Calculated properties

surface reaction SiHF(a) → SiH(a) + F(a) on the Si termination of HfSi(210) (unit cell axes b < c < a)
functional: RPBE//rev-vdW-DF2
remark: not checked against measurements
ΔE of reaction with adsorbates at infinite separation: -0.28 eV

otherwise adsorbate-free GaN(10-10) slab with an applied in-plane strain of +1.5%, reaction H* + H* → H2(g) (recombinative desorption) at two bonded surface atoms (Ga-H and N-H), cell cross-section 1.35 nm² parallel to the surface
functional: HSE06-D3(BJ)//r2SCAN+rVV10
remark: not checked against measurements
overall reaction energy, products separated: 1.99 eV
reaction energy to the adsorbed products, before desorption: 1.82 eV
E_des (product): 0.17 eV

surface reaction CCHCH2CHCCH2CH2CO(ads) + O(ads) → CCHCH2CHCCHCH2CO(ads) + OH(ads) on Pt(111)
functional: optB88-vdW//rev-vdW-DF2
remark: not checked against measurements
ΔE of reaction with adsorbates at infinite separation: 0.10 eV

elementary step CF4* + * → CF3* + F* on Co(0001)
functional: rev-vdW-DF2
remark: not checked against measurements
ΔE of reaction with adsorbates at infinite separation: -0.47 eV